Task: estimate the r²SCAN+rVV10 result for GeSbAsSe5 (P21/c).
Answer: V/N 26.4 Å³ per atom

Task: estimate the DFT-r2SCAN result for Sc4FeGa12 (Im-3m, cubic).
Answer: maximum atomic magnetic moment μ_max 2.05 μ_B, μ_0M 0.07 T, modulus of the electron spin polarization P(E_F) 38 % and FM stabilisation energy against the most favourable competing order 29 meV per magnetic atom

Task: estimate the DFT-PBEsol result for Co3Cu5 (R-3m, rhombohedral) (remark: the magnetic order is undecided).
Answer: magnetization M 0.00 Bohr magnetons per atom

Task: estimate the r²SCAN+rVV10 result for SrPb3YbSnTe6 (P3m1, trigonal).
Answer: shear modulus G 25 GPa and elastic modulus 64 GPa